crystal & symmetry & system & theory & surface energy σ [J/m²] \\
\hline
MgBeSn2P4 & I-4 & (110)-oriented surface & r2SCAN & 0.86 \\
spinel CuCr2Te4 & - & (100)-oriented surface & r2SCAN & 0.57 \\